Task: estimate the r2SCAN meta-GGA result for monoclinic ordered BeTe0.6Se0.4 (space group #5).
Answer: bulk modulus 66 GPa

Task: estimate the r2SCAN meta-GGA result for cubic CoPt7 (space group #225).
Answer: bulk modulus 257 GPa

Task: estimate the r2SCAN meta-GGA result for Co3Al2B2 (space group Cmmm).
Answer: bulk modulus 205 GPa

Q: What does r2SCAN meta-GGA give for cubic V6CoNi (space group #200)?
A: The bulk modulus is 222 GPa.

Task: estimate the r2SCAN meta-GGA result for tetragonal AgCd2AlO4 (space group #121).
Answer: bulk modulus 113 GPa

Q: What does r²SCAN+U give for monoclinic Sc2V2O7 (space group #12)?
A: The bulk modulus is 152 GPa.

Q: What does r²SCAN+rVV10 give for ScTe3 (space group P21/m)?
A: The bulk modulus is 28 GPa.

Q: What does r2SCAN meta-GGA give for MgAl5O7N (space group R3m)?
A: The bulk modulus is 214 GPa.

Task: estimate the r2SCAN meta-GGA result for Sr7AgRu8F48 (space group P-1).
Answer: bulk modulus 47 GPa

Q: What does r2SCAN meta-GGA give for tetragonal YZrSb (space group #139)?
A: The bulk modulus is 80 GPa.

Task: estimate the r2SCAN meta-GGA result for Ca2Al2Ge3 (space group C2/m).
Answer: bulk modulus 53 GPa

Task: estimate the r²SCAN+U+rVV10 result for monoclinic Ni(NO3)2·2H2O (space group #14).
Answer: bulk modulus 33 GPa

Task: estimate the r2SCAN meta-GGA result for cubic Lu2MnS4 (space group #227).
Answer: bulk modulus 71 GPa

Task: estimate the r²SCAN+rVV10 result for cubic copper(I) tetracyanoborate (space group #215).
Answer: bulk modulus 71 GPa

Q: What does r2SCAN meta-GGA give for tetragonal Sr2Zn5Ga3 (space group #99)?
A: The bulk modulus is 59 GPa.

Task: estimate the r²SCAN+rVV10 result for tetragonal YPt3Ge (space group #99).
Answer: bulk modulus 136 GPa